Computed values

CuAl2-type Ta2Ni, (100) surface plane, no spin by r²SCAN -> surface energy γ 3.03 J/m2
Mg6Be24Se25S5 [Pm] by r²SCAN+rVV10 -> E_f -1.06 eV/atom
BiAuP2S6 [R3] by r²SCAN -> magnetic moment 0.00 μB per atom
K2Se5 [C2/m] by HSE06 -> calculated electronic band gap 1.36 eV
InAl3O6 [Pna21] by r²SCAN -> E_f -2.90 eV/atom
CuGaWMo2O8 [Cmc21] by r²SCAN -> magnetic moment 0.00 μB per atom
RuI2 [P-3m1] by r²SCAN+rVV10 -> theoretical density 6.92 g/cc, E_hull (compound itself excluded from the hull) 52 meV atom⁻¹, energy of cohesion 3.28 eV/atom
AlSi2C2N [P3m1], temperature: 300, grain: 20 by r²SCAN+rVV10 -> κ_L along the highest-κ direction at 300 K (r2SCAN, BTE) 291.24 W/mK, isotope-pure κ_ph at T = 300 K, averaged over directions (BTE, r2SCAN) 281.33 W/mK, four-phonon contribution to the total scattering rate of heat-carrying phonons at 300 K (BTE, r2SCAN) 1.3 %, phonon mean-free-path at a normalised accumulated thermal conductivity of 0.5 at 300 K (Peierls–Boltzmann equation, r²SCAN) 251.5 nm, lattice thermal conductivity along the a axis at 300 K from the Boltzmann transport equation with r2SCAN 291.24 W/mK, BTE-calculated b-direction phonon thermal conductivity κ_ph at 300 K in r2SCAN 291.24 W/mK
Sc3SnN [Pm-3m] by PBEsol -> theoretical density 5.20 g/cc, E_hull (compound itself excluded from the hull) -44 meV atom⁻¹, total DOS at the Fermi energy 0.57 per eV per atom
Mg5Ni5Sb [P3m1] by r²SCAN -> mean atomic volume 14.9 A^3/atom
Sc3ZnB5 [Cmcm] by r²SCAN -> magnetic moment 0.00 μB per atom
Hg3V2O6 [P21/c] by HSE06 (remark: or more) -> HSE06-calculated hole mass m_h along the highest-mass direction 50 m0
YSiHBrF3 [P2/m] by r²SCAN -> theoretical density 3.02 g/cc, E_hull (compound itself excluded from the hull) 89 meV atom⁻¹, energy of cohesion 4.80 eV/atom
BaZn2Ga2N4 [P42/m] by HSE06 -> calculated electronic band gap 2.12 eV
LiTiIrSn [F-43m] by r²SCAN+rVV10 -> E_f -0.76 eV/atom
Rb6Ba2Pd [P-3m1], start: r²SCAN by G0W0 from r²SCAN -> G0W0 quasiparticle lifetime of electrons 2 eV above the Fermi level 2.3 fs, hot-electron inelastic mean free path at 2 eV calculated with G0W0 0.7 nm, quasihole lifetime at 2 eV from one-shot GW 3.6 fs, hole λ_inel (2 eV, G₀W₀) 0.9 nm, hot-electron inelastic mean free path at 5 eV calculated with G0W0 0.1 nm
MgGaSiAs3 [C2221] by HSE06 -> calculated electronic band gap 1.71 eV
Mn2HF3 [P2/m] by r²SCAN+U -> theoretical density 3.76 g/cc, E_hull (compound itself excluded from the hull) 28 meV atom⁻¹
AgHg2GaS4 [I-42m] by r²SCAN+rVV10 -> bulk modulus 66 GPa
TiNbTe3 [Cm] by r²SCAN+D4 -> theoretical density 6.74 g/cc, E_hull (compound itself excluded from the hull) 70 meV atom⁻¹, total DOS at the Fermi energy 0.26 per eV per atom
Mg2AlSbN4 [I-4], (102) surface by r²SCAN (remark: may be polar) -> surface energy γ 2.14 J/m2
BeGaAlO4 [Pnma] by HSE06 -> calculated electronic band gap 6.51 eV
HfAs2S2 [R-3m] by r²SCAN+rVV10 -> modulus of rigidity (G) 25 GPa, Young's modulus of elasticity 59 GPa
NiGa2 [Cmcm] by r²SCAN -> magnetic moment 0.00 μB per atom